DFT results

Task: estimate the DFT-HSE06 result for a neutral Fe-site vacancy in MgCu2-type YbFe₂ (24-atom cell).
Answer: density of states within about 0.4 eV of the Fermi level 0.688 states/eV per atom, spin polarisation near the Fermi level -68.89 %, net spin moment of the cell 35.9 μB and largest spin moment on one atom 2.781 μB

Task: estimate the TM result for a neutral Ti-site vacancy in TiMnFe₄ (F4̄3m) (24-atom cell) (remark: doubtful).
Answer: density of states within about 0.4 eV of the Fermi level 0.981 states/eV per atom, spin polarisation near the Fermi level 12.36 %, net spin moment of the cell 39.61 μB and largest spin moment on one atom 3.325 μB

Task: estimate the DFT-PBEsol result for Pb at the Ag position (6-fold site) in Ag₂S (Cmcm) (1 in 16).
Answer: lattice constant a 4.615 Å, lattice constant b 6.933 Å, lattice constant c 7.679 Å, mean distance from the doped site to its 2 nearest neighbours 2.929 Å and change in volume per atom 1.996 %

Task: estimate the DFT-PBEsol result for the (100) surface of MnFe7 (Cmmm) (4.2 Å film) (remark: doubtful).
Answer: surface energy 2.98 J/m2

Q: What does WC give for Ca₃Tl₄Al₂ (C2/m)?
A: The volume is 25.5 Å³/atom.

Task: estimate the PET-OMat-S (machine-learned potential) result for Ba₄Pd₄LiAg₃Zn₄ (R3m).
Answer: volume 25.5 Å³/atom

Q: What does HSEsol give for the (0 1 0) surface plane of beta-UCdO₄ (14.1 Å film)?
A: The ionization energy is 7.85 eV.

Task: estimate the DFT-PBEsol result for the (1 0 1) surface plane of LaCoSb₂ (P4/nmm) (4.0 Å film).
Answer: calculated band gap 0.00 eV

Q: What does DFT-PBEsol give for Zr4AuAg (P4/mmm)?
A: The density of states within about 0.2 eV of the Fermi level is 0.595 states/eV per atom.

Task: estimate the DFT-PBEsol result for a neutral O-site vacancy in LiVO₂ (I4₁/amd) (32-atom cell).
Answer: density of states within about 0.4 eV of the Fermi level 0.470 states/eV per atom, spin polarisation near the Fermi level -1.74 %, net spin moment of the cell 0.674 μB and largest spin moment on one atom 1.247 μB

Q: What does DFT-HSE06 give for Pb substituting for Ga (12-fold site) in Sc3PdGa5 (P-62m) (6.67% Pb)?
A: The density of states within about 0.4 eV of the Fermi level is 0.249 states/eV per atom.

Task: estimate the PET-OMat-S (machine-learned potential) result for Na at the Ba position in Ba₂CaS₃ (P3̄m1) (1 in 8).
Answer: substitution energy 2.93 eV